Rb2Li2Zn2Te3S (C2) by DFT-PBEsol (remark: doubtful: it relaxed to a cell whose proportions differ from the given one's by over 8%) => hole mass (harmonic mean over directions) 0.691 m_e, energy of mixing from RbLiZnTe2 and RbLiZnS2 in the I-4m2 structure 18.87 meV/atom
Bi2O2BrI (P4mm) by PBEsol+D3(BJ) => hole mass (harmonic mean over directions) 0.664 m_e
orthorhombic LaGaSe2 (Pmc21) by DFT-PBEsol => hole mass (harmonic mean over directions) 0.346 m_e
cubic Zr4Rh4SbAs3 (P-43m) by GAM => hole mass (harmonic mean over directions) 0.389 m_e, shear modulus (Hill average) 54.94 GPa, Young's modulus (Hill average) 144.1 GPa, highest zone-centre vibration of the computed cell 225.9 cm⁻¹, energy of mixing from ZrRhSb and ZrRhAs in the F-43m structure 14.71 meV/atom, Poisson's ratio (Hill average) 0.311
AcZnPO (P4/nmm) by DFT-r2SCAN => hole mass (harmonic mean over directions) 0.414 m_e
monoclinic RbCdInI4Br2 (C2) by DFT-r2SCAN (remark: doubtful) => hole mass (harmonic mean over directions) 2.061 m_e
rhombohedral Hf2PtNiSi2 (R3m) by DFT-r2SCAN => hole mass (harmonic mean over directions) 0.632 m_e, shear modulus (Hill average) 81.25 GPa, Young's modulus (Hill average) 209.9 GPa, elastic constant C11 276.2 GPa, elastic constant C12 117.6 GPa, elastic constant C13 107.3 GPa
orthorhombic Zr4N4BrClI2 (Fmm2) by r2SCAN+D3(BJ) (remark: doubtful) => hole mass (harmonic mean over directions) 0.468 m_e
rhombohedral Cu2TeCl6 (R-3) by mBEEF (remark: doubtful) => hole mass (harmonic mean over directions) 7.270 m_e
orthorhombic CdSnSCl2 (Cmcm) by r2SCAN+rVV10 => hole mass (harmonic mean over directions) 1.584 m_e
tetragonal SrCaZnN2 (I4mm) by mTASK (remark: doubtful) => hole mass (harmonic mean over directions) 0.881 m_e
monoclinic lithium azide (LiN3) (C2/m) by DFT-PBEsol (remark: doubtful) => hole mass (harmonic mean over directions) 1.934 m_e